DFT results

Formula; Symmetry; System; Functional; Remark; Result
Ruddlesden-Popper Sr₂SnO₄; I4/mmm; Li_Sr; r²SCAN with HSE06 band edges; -; "zero-phonon line (ZPL) for electron capture at q = 0 3.34 eV; lattice relaxation energy for electron capture by the 0 charge state 1.28 eV; avg. phonon energy (e⁻ capture at q = 0) 44 meV; lower bound to the Huang-Rhys S factor for electron capture at a centre in charge state 0 29.3; classical barrier for electron capture by multiphonon emission at a center of charge 0 0.83 eV; luminescence band maximum for radiative capture of an electron by the defect with charge 0 2.06 eV"
Ba3CaSi2; Ibam; Ho on Ca's site; r²SCAN with HSE06 band edges; "further charges may be stable; 4f levels left out"; "(+/0) CTL above the VBM 0.34 eV; (+/0) CTL below the CBM 0.00 eV"
Ba₂HfO₄; I4/mmm; (001) slab, O-terminated, with Ba beneath, from the bulk band edges; DFT-HSE06; -; ionization potential (IP) 4.5 eV
bixbyite Lu₂O₃; -; Luᵢ; r²SCAN with HSE06 band edges; further charges may be stable; "zero-phonon line energy E_ZPL for capture of a hole by the defect with charge +2 3.80 eV; Franck–Condon shift for hole capture at charge +2 0.97 eV; ⟨ħω⟩ (h⁺ capture, initial q = +2) 48 meV; lower limit on the Huang–Rhys factor for hole capture by a center of charge +2 20.2; classical hole capture barrier (q = +2) 2.07 eV; PL peak position for radiative hole capture by the +2 charge state 2.83 eV"
c-Si; -; V_Si-P_Si complex; DFT-HSE06; another spin is within 0.1 eV; total magnetisation (charge state -1) 0 μ_B
PuIn₃; Pm3̄m; (110) slab, terminated by a half layer of In, with PuIn beneath; DFT-r2SCAN; -; local magnetic moment of the topmost Pu atoms 5.35 μ_B
w-AlN; -; Ti_Al-Si_Al complex; DFT-HSE06; shallow levels aren't counted; "maximum stable charge 2 e; lowest stable net charge -1 e"
rutile SnO2; P42/mnm; Ga on Sn's site next to N on O's site; DFT-r2SCAN; Ga_Sn–N_O(+3) has rearranged away from the named sites; metastable (3+/2+) CTL above the VBM 1.03 eV
Li₂HfF₆; P3̄1m; Hfᵢ; DFT-HSE06; -; "(+/0) CTL above the VBM 8.02 eV; (+/0) CTL below the CBM 1.89 eV; (0/−) CTL above the VBM 8.56 eV; (0/−) CTL below the CBM 1.35 eV; (−/2−) CTL above the VBM 9.33 eV; (−/2−) CTL below the CBM 0.57 eV"
ordered W₀.₅Mo₀.₅Se₂; P6̄m2; V_W; r²SCAN+rVV10 with HSE06 band edges; further charges may be stable; "zero-phonon line (ZPL) for electron capture at q = 0 0.83 eV; lattice relaxation energy for electron capture by the 0 charge state 0.08 eV; luminescence band maximum for radiative capture of an electron by the defect with charge 0 0.75 eV; emission bandwidth at 300 K for electron capture by a center of charge 0 0.15 eV"
AgBi2InS5; Cmc21; interstitial H, in the growth that favours it most; r²SCAN with HSE06 band edges; -; "formation energy in the +1 charge state with the Fermi level at the valence band maximum -0.08 eV; formation energy in the -1 charge state with the Fermi level at the valence band maximum 3.06 eV"
InAsS₃; Cmc2₁; Hᵢ; DD-RSH-CAM; -; "(+/−) CTL above the VBM 1.11 eV; (+/−) CTL below the CBM 0.44 eV"